| Crystal | Space group | Functional | Heat of formation [eV atom⁻¹] |
|---|---|---|---|
| NaLiCu2Te2 | P21/m | HSE | -0.65 |
| ScCuBe | P-6m2, no. 187 | r²SCAN | -0.14 |